Computed values

## glassy InGaZnO4, nearest metal to an H on metal at an O vacancy holding one H (charge -1; with two electrons trapped on metals)
r²SCAN ΔSCF results
remark: not checked against measurements; a learned potential made the glass; some sites may ionize in a larger cell; some sites include a lasting rearrangement of the glass; most sites are probably less stable than at charge +1
1σ scatter in ΔE_B(Zn 2p) over 24 sites where the atom is Zn: 0.24 eV

## non-crystalline In-Zn oxide of metal composition In:Zn = 1:3, nearest metal to an H on metal at interstitial H (charge -1)
LAK ΔSCF on r²SCAN geometries results
remark: not checked against measurements; a learned potential made the glass; some sites may ionize in a larger cell; some sites aren't minima in HSE06; some sites include a lasting rearrangement of the glass; most sites probably have a lower form
1σ scatter in ΔE_B(Zn 2p) over 26 sites where the atom is Zn: 0.26 eV